DFT results

compound & space group & case & functional & result \\
\hline
trigonal GaBeAsTe & P3m1 & - & r²SCAN+rVV10 & lowest zone-centre optical mode frequency 50 cm-1; frequency of the highest optical mode at the Γ point (LO–TO splitting included) 550 cm-1; maximum principal static relative permittivity 10.6 \\
orthorhombic Zn$_5$Os & Immm & - & PBEsol & magnetic moment 0.00 Bohr magnetons per atom \\
In2GeS & I-42d & - & HSE06+D3 & magnetic moment 0.00 Bohr magnetons per atom \\
ErHg3 & P63/mmc & (10-10) surface & r²SCAN & workfunction 4.11 eV \\